When Lu-substituted GaN in the zinc blende structure, with a Lu cation site fraction of 4.17% (relaxed lattice parameters and positions (zero stress), one Ga₄₆Lu₂N₄₈ SQS, no configurational averaging) is calculated with r²SCAN (remark: not checked against measurements), the cell parameter a is 4.525 Å.

Measurements on Hf2Si (I4/mcm) find a = 6.48, c = 5.21 Å (tetragonal). We ran RPBE on Hf₂Si [No. 140] and found that its unit-cell edge length a is 6.6288 Å and its unit cell dimension c is 5.2299 Å.

We ran HSE on wurtzite AlN doped with Y (25% of all cation sites), with the dopants filling adjacent c-planes in sequence (no external stress, supercell composition Al₃₆Y₁₂N₄₈) (remark: not checked against measurements) and found that its cell parameter a is 3.251 Å and its c-axis length is 5.287 Å.

When anatase TiO₂ co-doped with 1 In on Ti and 1 F on O sites per 8 formula units (lowest arrangement found, stress-free, space group Cmm2, the ideal anatase cell's axes a ≤ b) is calculated with GGA-PBEsol (remark: not checked against measurements), the lattice parameter along the a axis is 3.780 Å, the b-axis length is 3.791 Å, the cell length c is 9.957 Å and the V/f.u. is 35.67 Å3.

We ran GGA-PBEsol on the rutile polymorph of TiO₂ ((100) film strained 25% of the way to the lattice of MoO2, space group C2, the ideal rutile cell's axes) (remark: not checked against measurements; its symmetry isn't settled) and found that its lattice parameter along the a axis is 4.586 Å, its b-axis length is 4.656 Å, its cell length c is 2.898 Å and its V/f.u. is 30.94 Å3.

We ran r2SCAN+rVV10 on Ga-substituted AlN in the zinc blende structure, with a Ga cation site fraction of 83.3% (relaxed lattice parameters and positions (zero stress), one Ga₄₀Al₈N₄₈ SQS, no configurational averaging) and found that its cell parameter a is 4.468 Å.

We ran r²SCAN on La-doped layered hexagonal Al₀.₆₇Sc₀.₃₃N (2.08% of cation sites, layers held flat) (relaxed lattice parameters and positions (zero stress), one Al₃₁Sc₁₆LaN₄₈ SQS, no configurational averaging) (remark: not checked against measurements) and found that its cell parameter a is 3.457 Å and its c-axis length is 4.318 Å.

We ran r2SCAN+rVV10 on Zn/Ta co-substituted wurtzite GaN with cation-site fractions of 8.33% Zn and 4.17% Ta (relaxed lattice parameters and positions (zero stress), one Ga₄₂Zn₄Ta₂N₄₈ SQS, no configurational averaging) (remark: not checked against measurements) and found that its cell parameter a is 3.195 Å and its c-axis length is 5.192 Å.